Computed values

crystal	symmetry	method	result
Cs1 La1 O2	P63/mmc	a calculation of effective masses (r²SCAN on HSE06's structure, without spin-orbit coupling)	mean hole mass in r2SCAN 2.67 mₑ; density-of-states mass of the electrons 1.31 mₑ; electron mass in the lightest direction 0.50 mₑ; electron mass in the heaviest direction 0.74 mₑ; electrons' distance to the next band at their edge 0.70 eV; density-of-states mass of the holes 4.19 mₑ
Ca1 Hg1 O2	R-3m	a calculation of effective masses (r²SCAN on HSE06's structure, without spin-orbit coupling)	mean hole mass in r2SCAN 1.56 mₑ; density-of-states mass of the electrons 0.80 mₑ; electron mass in the lightest direction 0.36 mₑ; electron mass in the heaviest direction 1.05 mₑ; electrons' distance to the next band at their edge 3.78 eV; density-of-states mass of the holes 2.82 mₑ
Al2 O7 Rb2 Sb2	P-3m1	a calculation of effective masses (r²SCAN on HSE06's structure, without spin-orbit coupling)	mean hole mass in r2SCAN 5.29 mₑ; density-of-states mass of the electrons 1.22 mₑ; electron mass in the lightest direction 0.63 mₑ; electron mass in the heaviest direction 1.32 mₑ; electrons' distance to the next band at their edge 1.56 eV; density-of-states mass of the holes 12.03 mₑ
Cd2 In1 Lu1 S4	P-3m1	a calculation of effective masses (r²SCAN on HSE06's structure, without spin-orbit coupling)	mean hole mass in r2SCAN 1.01 mₑ; density-of-states mass of the electrons 0.21 mₑ; electron mass in the lightest direction 0.20 mₑ; electron mass in the heaviest direction 0.28 mₑ; electrons' distance to the next band at their edge 1.76 eV; density-of-states mass of the holes 3.79 mₑ
rhombohedral LaAlO3	R-3c	a calculation of effective masses (r²SCAN on HSE06's structure, without spin-orbit coupling)	mean hole mass in r2SCAN 1.80 mₑ; density-of-states mass of the electrons 1.32 mₑ; electron mass in the lightest direction 0.84 mₑ; electron mass in the heaviest direction 0.86 mₑ; electrons' distance to the next band at their edge 0.00 eV; density-of-states mass of the holes 5.65 mₑ
Ba1 O3 Te1	P21/m	a calculation of effective masses (r²SCAN on HSE06's structure, without spin-orbit coupling)	mean hole mass in r2SCAN 1.47 mₑ; density-of-states mass of the electrons 4.06 mₑ; electron mass in the lightest direction 1.41 mₑ; electron mass in the heaviest direction 11.27 mₑ; electrons' distance to the next band at their edge 1.21 eV; density-of-states mass of the holes 6.43 mₑ
Ba2 Mo1 O6 Zn1	P-3m1	a calculation of effective masses (r²SCAN on HSE06's structure, without spin-orbit coupling)	mean hole mass in r2SCAN 6.85 mₑ; density-of-states mass of the electrons 7.76 mₑ; electron mass in the lightest direction 1.43 mₑ; electron mass in the heaviest direction 7.96 mₑ; electrons' distance to the next band at their edge 0.51 eV; density-of-states mass of the holes 23.42 mₑ
Ga1 S2 Y1	R-3m	a calculation of effective masses (r²SCAN on HSE06's structure, without spin-orbit coupling)	mean hole mass in r2SCAN 0.30 mₑ; density-of-states mass of the electrons 2.02 mₑ; electron mass in the lightest direction 0.55 mₑ; electron mass in the heaviest direction 1.76 mₑ; electrons' distance to the next band at their edge 0.56 eV; density-of-states mass of the holes 0.30 mₑ
As1 O4 Sb1	P21/m	a calculation of effective masses (r²SCAN on HSE06's structure, without spin-orbit coupling)	mean hole mass in r2SCAN 1.03 mₑ; density-of-states mass of the electrons 2.73 mₑ; electron mass in the lightest direction 0.50 mₑ; electron mass in the heaviest direction 3.64 mₑ; electrons' distance to the next band at their edge 0.00 eV; density-of-states mass of the holes 2.56 mₑ
S3 Sr1	P-421m	a calculation of effective masses (r²SCAN on HSE06+D3's structure, without spin-orbit coupling)	mean hole mass in r2SCAN 2.17 mₑ; density-of-states mass of the electrons 0.76 mₑ; electron mass in the lightest direction 0.55 mₑ; electron mass in the heaviest direction 1.91 mₑ; electrons' distance to the next band at their edge 0.25 eV; density-of-states mass of the holes 4.14 mₑ
H1 Rb1 S1	P21/m	a calculation of effective masses (r²SCAN on HSE06's structure, without spin-orbit coupling)	mean hole mass in r2SCAN 2.17 mₑ; density-of-states mass of the electrons 0.41 mₑ; electron mass in the lightest direction 0.39 mₑ; electron mass in the heaviest direction 0.48 mₑ; electrons' distance to the next band at their edge 0.66 eV; density-of-states mass of the holes 2.37 mₑ
cubic CdO2	Pa-3	a calculation of effective masses (r²SCAN on HSE06's structure, without spin-orbit coupling)	mean hole mass in r2SCAN 1.24 mₑ; density-of-states mass of the electrons 8.71 mₑ; electron mass in the lightest direction 2.83 mₑ; electron mass in the heaviest direction 2.83 mₑ; electrons' distance to the next band at their edge 1.99 eV; density-of-states mass of the holes 2.60 mₑ
As1 Bi1 Ge1 O6	P1	a calculation of effective masses (r²SCAN on HSE06's structure, without spin-orbit coupling)	mean hole mass in r2SCAN 2.50 mₑ; density-of-states mass of the electrons 1.93 mₑ; electron mass in the lightest direction 0.78 mₑ; electron mass in the heaviest direction 1.55 mₑ; electrons' distance to the next band at their edge 0.92 eV; density-of-states mass of the holes 3.20 mₑ
O6 Pb2 Ti1 Zr1	P4mm	a calculation of effective masses (r²SCAN on HSE06's structure, without spin-orbit coupling)	mean hole mass in r2SCAN 0.62 mₑ; density-of-states mass of the electrons 3.37 mₑ; electron mass in the lightest direction 0.77 mₑ; electrons' distance to the next band at their edge 0.09 eV; density-of-states mass of the holes 1.04 mₑ; hole mass in the lightest direction 0.50 mₑ
cubic double perovskite Ba2BiSbO6	-	a calculation of effective masses (r²SCAN on HSE06's structure, without spin-orbit coupling)	mean hole mass in r2SCAN 0.68 mₑ; density-of-states mass of the electrons 0.86 mₑ; electron mass in the lightest direction 0.34 mₑ; electron mass in the heaviest direction 0.34 mₑ; electrons' distance to the next band at their edge 2.66 eV; density-of-states mass of the holes 2.61 mₑ
Ba2HfPoO6	R-3	a calculation of effective masses (r²SCAN on HSE06's structure, without spin-orbit coupling)	mean hole mass in r2SCAN 0.49 mₑ; density-of-states mass of the electrons 1.73 mₑ; electron mass in the lightest direction 0.52 mₑ; electron mass in the heaviest direction 0.63 mₑ; electrons' distance to the next band at their edge 0.26 eV; density-of-states mass of the holes 0.67 mₑ